Simulation summary

Ag₄Ge₂TeS₅ (space group Cm) by r2SCAN -> largest normal-mode wavenumber at the simulation cell's Brillouin-zone center 410.8 cm^-1, mixing energy relative to Ag₂GeS₃ and Ag₂GeTe₃ in the Cmc21 structure 12.59 meV atom⁻¹
PdNb₃ (space group Pm3̄n) by r2SCAN -> largest normal-mode wavenumber at the simulation cell's Brillouin-zone center 246.2 cm^-1, Poisson's ratio (Hill) 0.327, aggregate compressional wave velocity V_P 5.692 km s⁻¹, polycrystalline transverse sound velocity 2.883 km s⁻¹, Debye temperature from elastic constants 372.1 K
Co₂LaGe₂ (space group I4/mmm) by PET-OMat-S (machine-learned potential) -> largest normal-mode wavenumber at the simulation cell's Brillouin-zone center 270.9 cm^-1
ordered GaP₀.₈Sb₀.₂ (space group Cm) by HSE06 -> largest normal-mode wavenumber at the simulation cell's Brillouin-zone center 381.0 cm^-1
IrCrZr₂ (space group Cmmm) by PET-OMat-S (machine-learned potential) -> largest normal-mode wavenumber at the simulation cell's Brillouin-zone center 218.9 cm^-1
tricopper arsenide (Cu₃As) (space group Pm3̄m) by PBEsol -> largest normal-mode wavenumber at the simulation cell's Brillouin-zone center 346.5 cm^-1
ordered Zr₀.₇₅Ti₀.₂₅S₂ (space group R3̄m) by SevenNet-0 (machine-learned potential) -> largest normal-mode wavenumber at the simulation cell's Brillouin-zone center 322.0 cm^-1
MgCoHf₄ (space group P4/mmm) by PET-OMat-S (machine-learned potential) -> largest normal-mode wavenumber at the simulation cell's Brillouin-zone center 228.1 cm^-1
PtLaSb (space group Cmcm) by MACE-MPA-0 (machine-learned potential) -> largest normal-mode wavenumber at the simulation cell's Brillouin-zone center 174.6 cm^-1
Ag₂Sr₂AsPO₈ (space group Amm2) by HSE06 -> largest normal-mode wavenumber at the simulation cell's Brillouin-zone center 1039 cm^-1, mixing energy relative to SrAgAsO₄ and SrAgPO₄ in the Cmcm structure 3.743 meV atom⁻¹
GaInSbAs (space group Cc) by PBEsol -> largest normal-mode wavenumber at the simulation cell's Brillouin-zone center 246.3 cm^-1, mixing energy relative to InGaAs₂ and InGaSb₂ in the I4̄2d structure 11.22 meV atom⁻¹
TlRb₂CO₃F (space group P2₁/m) by r2SCAN -> largest normal-mode wavenumber at the simulation cell's Brillouin-zone center 1453 cm^-1
BiRbFr₂H₃F₃ (space group Fmm2) by HSE06 -> largest normal-mode wavenumber at the simulation cell's Brillouin-zone center 1378 cm^-1
copper(II) sulfide (CuS) (space group F4̄3m) by MACE-MPA-0 (machine-learned potential) -> largest normal-mode wavenumber at the simulation cell's Brillouin-zone center 279.2 cm^-1
SnCuSb (space group F4̄3m) by SevenNet-0 (machine-learned potential) -> largest normal-mode wavenumber at the simulation cell's Brillouin-zone center 100.8 cm^-1
Al₂P₂SeS₅ (space group Cm) by r²SCAN+D3(BJ) -> largest normal-mode wavenumber at the simulation cell's Brillouin-zone center 518.3 cm^-1, mixing energy relative to AlPSe₃ and AlPS₃ in the C2/m structure 16.62 meV atom⁻¹
Co₃Ag₃SeS₅ (space group Cm) by MACE-MPA-0+D3(BJ) (machine-learned potential) -> largest normal-mode wavenumber at the simulation cell's Brillouin-zone center 312.3 cm^-1
TlSrBaRbI₆ (space group R3) by r2SCAN -> largest normal-mode wavenumber at the simulation cell's Brillouin-zone center 116.5 cm^-1, mixing energy relative to RbBa₂TlI₆ and RbSr₂TlI₆ in the R3 structure 1.480 meV atom⁻¹
PtRhTi₂ (space group P4/mmm) by MACE-MPA-0 (machine-learned potential) -> largest normal-mode wavenumber at the simulation cell's Brillouin-zone center 270.3 cm^-1
Cs2SnCl4I2 (space group I4/mmm) by HSE06 -> largest normal-mode wavenumber at the simulation cell's Brillouin-zone center 283.4 cm^-1
CdHgSeS (space group Cc) by WC -> largest normal-mode wavenumber at the simulation cell's Brillouin-zone center 283.6 cm^-1
Sn₄SSe₂Te (space group Pmm2) by rev-vdW-DF2 -> largest normal-mode wavenumber at the simulation cell's Brillouin-zone center 184.1 cm^-1
AgCuFr₂SO₃ (space group Cm) by PET-MAD-S 1.6 (machine-learned potential) -> largest normal-mode wavenumber at the simulation cell's Brillouin-zone center 622.9 cm^-1
Ag3Al2GaO6 (space group C2/m) by r²SCAN+D3(BJ) -> largest normal-mode wavenumber at the simulation cell's Brillouin-zone center 707.7 cm^-1, mixing energy relative to AgAlO₂ and AgGaO₂ in the R3̄m structure 4.454 meV atom⁻¹
CaAl2C2 (space group P-3m1) by PBEsol -> largest normal-mode wavenumber at the simulation cell's Brillouin-zone center 662.6 cm^-1
SnHfS₄ (space group Cm) by rVV10 -> largest normal-mode wavenumber at the simulation cell's Brillouin-zone center 334.5 cm^-1
AuNaF₂ (space group P2₁/m) by PET-MAD-S 1.6 (machine-learned potential) (remark: doubtful) -> largest normal-mode wavenumber at the simulation cell's Brillouin-zone center 358.9 cm^-1
RbTe (space group Pbam) by PBEsol -> largest normal-mode wavenumber at the simulation cell's Brillouin-zone center 156.0 cm^-1
ordered Si₀.₂₅Ge₀.₇₅O₂ (space group P1) by HSE06 -> largest normal-mode wavenumber at the simulation cell's Brillouin-zone center 1087 cm^-1, mixing energy relative to GeO₂ and SiO₂ in the Ama2 structure 5.841 meV atom⁻¹
In3AlAs2P2 (space group Pmm2) by PBEsol -> largest normal-mode wavenumber at the simulation cell's Brillouin-zone center 392.8 cm^-1, mixing energy relative to In₃AlP₄ and In₃AlAs₄ in the Pmm2 structure 4.690 meV atom⁻¹
AlRh2Ni (space group P4/mmm) by PET-OMat-S (machine-learned potential) -> largest normal-mode wavenumber at the simulation cell's Brillouin-zone center 345.8 cm^-1
Zn₂HgCd₃Te₃Se₃ (space group Cm) by HSE06 -> largest normal-mode wavenumber at the simulation cell's Brillouin-zone center 202.3 cm^-1, mixing energy relative to Cd₃HgZn₂Te₆ and Cd₃HgZn₂Se₆ in the Cm structure 12.34 meV atom⁻¹